Q: What does evGW0+BSE give for copper(I) tetracyanoborate [P-43m, No. 215] (uniaxially strained by -4.5% along [001])?
A: The binding energy of the lowest direct exciton is 1.545 eV, the energy of the lowest bright exciton is 4.316 eV and the refractive index at 589 nm with excitons is 1.812.

Q: What does HSE06+BSE give for LiClF2 [C2/m]?
A: The binding energy of the lowest direct exciton is 2.877 eV.